Calculated properties

| crystal | symmetry | system | functional | result |
|---|---|---|---|---|
| ordered Mg₀.₅Zn₀.₅S₀.₅Se₀.₅(112̄0) surface | R3m | 8.0 Å film | r²SCAN | VBM depth below vacuum 6.31 eV |
| Ti8AlS9 | R3m | close pair | r²SCAN | lattice parameter a 9.815 Å; lattice parameter c 19.29 Å; closest separation of the Al atom pair 3.200 Å |